| compound | symmetry | case | method | result |
|---|---|---|---|---|
| Ni$_{4}$W | I4/m | - | rev-vdW-DF2 | density of states within about 0.2 eV of the Fermi level 0.921 states/eV per atom |
| CaLaRu$_{2}$Sn$_{2}$ | P4mm | biaxially strained by +1.5% in the (001) plane | DFT-r2SCAN | density of states within about 0.2 eV of the Fermi level 0.560 states/eV per atom; energy relative to the unstrained cell 6.126 meV/atom; mean in-plane stress, positive in tension 2.657 GPa |
| ZrMoSi$_{6}$ | P4/mmm | - | r2SCAN+rVV10 | density of states within about 0.2 eV of the Fermi level 0.518 states/eV per atom; spin polarisation near the Fermi level -5.72 %; largest spin moment on one atom 0.489 μB |
| TiAg$_{3}$ | P6$_{3}$/mmc | (0001) plane strained biaxially by +2%, remaining dimensions unchanged | PBEsol+SOC | density of states within about 0.2 eV of the Fermi level 1.036 states/eV per atom; largest spin moment on one atom 0.709 μB; largest orbital moment on one atom, in size 0.007 μB |
| ZnPd$_{2}$In | Fm$\bar{3}$m | - | LAK | density of states within about 0.2 eV of the Fermi level 0.355 states/eV per atom; mean Fermi velocity 10.38 10⁵ m/s |
| omega-phase Nb | - | uniaxial strain ε = -1.5% along [1$\bar{1}$00] | DFT-PBEsol | density of states within about 0.2 eV of the Fermi level 0.925 states/eV per atom; mean Fermi velocity 4.474 10⁵ m/s; energy relative to the unstrained cell 2.044 meV/atom; uniaxial stress, positive in tension -2.578 GPa |
| Fe3GaAl2 | P4/mmm | -2.4% biaxial strain in the (001) plane | DFT-PBEsol | density of states within about 0.2 eV of the Fermi level 1.087 states/eV per atom; spin polarisation near the Fermi level -71.50 %; largest spin moment on one atom 0.784 μB; energy relative to the unstrained cell 10.95 meV/atom; mean in-plane stress, positive in tension -6.395 GPa |
| Y$_{4}$Au$_{3}$Cd | P4/mmm | - | DFT-r2SCAN | density of states within about 0.2 eV of the Fermi level 0.550 states/eV per atom |